Calculated properties

| Crystal | Space group | System | Method | Maximum local magnetic moment (PBEsol+U+V) [μ_B] |
|---|---|---|---|---|
| NiCo2O2(BO3) | P2/m | element: Co | PBEsol+U+V (U and V by linear response) | 2.59 |
| perovskite potassium vanadium trifluoride | Pm-3m | element: V | PBEsol+U+V (U and V by linear response) | 2.25 |
| BaCoO2 | P3121 | - | PBEsol+U+V (U and V by linear response) | 2.40 |
| Rb2MnPdF6 | P4/mmm | element: Pd | PBEsol+U+V (U and V by linear response) | 4.17 |
| LiCoF4 | Pnc2 | element: Co | PBEsol+U+V (U and V by linear response) | 2.99 |
| BiI3-type vanadium(III) bromide | - | element: V | PBEsol+U+V (U and V by linear response) | 1.90 |
| CoTc2O8 | C2/c | element: Co | PBEsol+U+V (U and V by linear response) | 2.60 |
| Mn3OsO6 | P1 | element: Os | PBEsol+U+V (U and V by linear response) | 4.06 |
| Fe(BF4)F | C2/c | - | PBEsol+U+V (U and V by linear response) | 3.34 |
| FeCrO3 | R-3 | element: Fe | PBEsol+U+V (U and V by linear response) | 3.86 |
| FeOsO4 | I41md | element: Fe | PBEsol+U+V (U and V by linear response) | 3.86 |
| ScWO4 | Pnc2 | element: W | PBEsol+U+V (U and V by linear response) | 0.37 |
| NbTeI3 | P2/c | element: Nb | PBEsol+U+V (U and V by linear response) | 0.00 |
| TlBiFeO3Cl | P4/nmm | element: Fe | PBEsol+U+V (U and V by linear response) | 3.58 |
| Cs7Fe2F11 | Cmmm | element: Fe | PBEsol+U+V (U and V by linear response) | 3.45 |
| Ac2CoMnO6 | C2/m | element: Co | PBEsol+U+V (U and V by linear response) | 2.95 |
| CsFeO2 | P41212 | element: Fe | PBEsol+U+V (U and V by linear response) | 3.58 |
| Mn2VCl6 | P-31m | element: Mn | PBEsol+U+V (U and V by linear response) | 4.50 |
| BaTcO3 | Pm-3m | element: Tc | PBEsol+U+V (U and V by linear response) | 1.60 |
| Rb3CrO4 | P21 | element: Cr | PBEsol+U+V (U and V by linear response) | 0.77 |
| manganese dioxide | I4/m | element: Mn | PBEsol+U+V (U and V by linear response) | 2.78 |
| Al3CrO6 | R3 | element: Cr | PBEsol+U+V (U and V by linear response) | 2.47 |
| tetragonal potassium chromium trifluoride | - | element: Cr | PBEsol+U+V (U and V by linear response) | 3.10 |
| LaMoO3 | Pnma | element: Mo | PBEsol+U+V (U and V by linear response) | 1.65 |